{"compound": "F on O's site in a stack of monoclinic HfO2(001) between Ti3AlC(001) electrodes", "system": "8.6 Å from the electrode's outer plane at interface 1, in the monoclinic HfO2, at a site bonded to 3 Hf, 7.5×10¹³ per cm²", "method": "HSE06", "remark": "one site in one model; run without spin; not checked against measurements", "formation energy at the electrode's Fermi level (against F2 molecules and O2 molecules) [eV]": 1.13}
{"compound": "4-layer stack of H-MoTe2 in AbA BcB CbC BaB stacking", "system": "bottom-up stacking notation, uppercase anions", "method": "optB86b-vdW", "remark": "not checked against measurements", "spacing between the facing atomic planes of layers 1 and 2 (from the bottom) [Å]": 3.449, "spacing between the facing atomic planes of layers 2 and 3 (from the bottom) [Å]": 3.412, "spacing between the facing atomic planes of layers 3 and 4 (from the bottom) [Å]": 3.452}
{"compound": "GaAs", "system": "arsenic–gallium divacancy, charge -1, spin 1/2, about Cs symmetry, nucleus: Ga with 3 As at 2.40 to 2.41 Å, 4.24 Å from the atom with the most spin, mean of 2 alike", "method": "DD-PBE0 on HSE06 geometries", "remark": "this charge is never the stable one; the isotropic part lacks core polarization", "isotropic ⁶⁹Ga hyperfine coupling a [MHz]": 22.8, "axial ⁶⁹Ga hyperfine coupling b (A∥ = a + 2b) [MHz]": 15.2}
{"compound": "CH₂NH₂* on Hf/N-terminated HfN(100)", "method": "rev-vdW-DF2", "remark": "the program warned about an electronic state", "net Bader charge on the adsorbate [e]": -0.62, "work function change on adsorption (one adsorbate per 1.03 nm²) [eV]": -0.12, "highest harmonic wavenumber of the adsorbate [cm-1]": 3372}
{"compound": "reaction [PtCl₃(H₂O)]⁻(aq) ⇌ [PtCl₃(OH)]²⁻(aq) + H⁺(aq)", "method": "ωB97M-V/SMD//B3LYP-D4 with no outer waters and a literature proton hydration energy", "remark": "this method missed its lab check; the method's mean absolute error on like measurements is 4.1 log units", "pKa at 25 °C": 8.3, "standard Gibbs energy of reaction at 25 °C [kJ/mol]": 47.1}
{"compound": "Mo", "space_group": "Im3̄m, no. 229", "system": "interstitial Cl diffusion, p(Cl₂) = 1 bar, dilute-solution approximation, compound formation neglected", "method": "PBEsol + harmonic transition-state theory on rescaled r²SCAN geometries and vibrations", "remark": "not checked against measurements", "log10 of the permeability in atoms/(m s) (100 °C)": -62.9, "log10 of the permeability in atoms/(m s) (400 °C)": -27.1, "log10 of the permeability in atoms/(m s) (800 °C)": -10.5}
{"compound": "pristine (111) facet of Au", "system": "ordered monolayer of the phosphonic acid C12H27O3P (R-PO(OH)2 → RPO3H* + ½ H2, R = dodecyl), coverage 3.92 molecules nm⁻², 2 per surface cell", "method": "rev-vdW-DF2", "remark": "this kind of calculation missed its lab check; such tilts were far too large; without the herringbone reconstruction", "mean tilt of the tails from the surface normal [degrees]": 46}
{"compound": "homogeneous gas reaction of Co(CO)₃ with N₂O yielding CoO(CO)₃ and N₂ by transfer of an oxygen atom", "method": "PW6B95-D3(BJ)//ωB97X-D3(BJ)", "remark": "the same calculation in ωB97M-V missed its lab check on activation energies; spin-contaminated", "transition-state enthalpy at 298 K (relative to the separated reactants, doublet path, step 2 of 2) [kJ/mol]": 84.0}